{"formula": "monoclinic ordered W0.5Mo0.5S0.25Se1.75", "sg": "#8", "case": "-0.75% isotropic strain within the (100) plane", "xc": "CHGNet 0.3.0+D3(BJ) (machine-learned potential)", "E_strain [meV per atom]": 1.512, "half-trace of the in-plane stress tensor (compression negative) [GPa]": -1.673}